Simulation summary

Within r2SCAN+rVV10, the reaction MoCl4* → MoCl3* + Cl* (further dissociation; following MoCl5 → MoCl4* + Cl*; the grafted Mo is bonded to one Ru of the surface) on bare Ru(0001) surface (surface cell area 1.01 nm²) is found to have a Bader charge of the reacting Ru atom at the transition state of -0.04 e, a Bader charge of the reacting Mo atom at the transition state of 1.15 e and a Bader charge of the reacting Cl atom at the transition state of -0.53 e.